First-principles data

Within r2SCAN + T-matrix and Boltzmann transport, a platinum atom occupying a carbon lattice site (PtC) in 4H-CSi (polytype 4H, quasicubic carbon site, 1×10^20 charge-neutral defects per cm³, mean over all directions) (remark: this method missed its lab check) is found to have a phonon thermal conductivity degradation (T = 300 K) of 74 % and an additional thermal resistivity at 300 K of 6.5 m K/kW.